DFT results

We ran PET-MAD-S 1.6 (machine-learned potential) on hexagonal zirconium molybdenum nitride (Zr2MoN) (P6_3/mmc, no. 194) (remark: without LO-TO splitting) and found that its highest Γ-point phonon frequency is 470 cm-1.

We ran r²SCAN+D3(BJ) on cubic K4BrF3 (Pm-3m, no. 221) (remark: doubtful: it includes the strain energy of another functional's geometry) and found that its E_form is -2.58 eV/atom.

We ran r2SCAN on trigonal tantalum vanadium germanide (TaVGe) (P3m1, no. 156) (remark: without LO-TO splitting) and found that its highest Γ-point phonon frequency is 296 cm-1.

We ran PBEsol on tetragonal SbBN2 (P-4m2, no. 115) (on the lattice of AlBN2) and found that its average nearest-neighbor distance is 1.643 angstrom and its Sb-site bond length averaged over the 4 nearest neighbours is 2.045 angstrom.

We ran GLLB-SC on tetragonal BAlP2 (P-4m2, no. 115) and found that its calculated lowest direct band-gap energy E_dir is 1.341 eV.

In the lab, CsI (Fm-3m) shows a = 7.66 Å (β, rock-salt). In the lab, CsI (Pm-3m) shows a density of 4.51 g/cm³ (298 K, unactivated). We ran PBEsol on CsI (Fm-3m) and found that its crystal density is 3.879 g/cm^3, its average nearest-neighbor distance is 3.817 angstrom, its unit cell dimension a is 7.634 angstrom and its I-site bond length averaged over the 6 nearest neighbours is 3.817 angstrom.

When tetragonal calcium zinc nitride (Ca2ZnN2) (I4/mmm, no. 139) (-0.8% biaxial strain in the (001) plane) is calculated with GLLB-SC, the directionally averaged hole effective mass (harmonic mean) is 0.999 m0.

When antifluorite K2S is calculated with HSE06@PBE, the calculated lowest direct band-gap energy E_dir is 3.612 eV.